DFT results

Ti2OsIr5B (P4/nmm)
functional: DFT-r2SCAN
calculated density: 16.98 g/cm^3
energy relative to the most stable decomposition products: 22 meV atom⁻¹
cohesion energy: 7.29 eV/atom
density of states at the Fermi level: 0.27 per eV per atom

SrMn2Si2 (I4/mmm)
functional: DFT-r2SCAN
calculated density: 4.43 g/cm^3
energy relative to the most stable decomposition products: -30 meV atom⁻¹
cohesion energy: 3.98 eV/atom
density of states at the Fermi level: 0.23 per eV per atom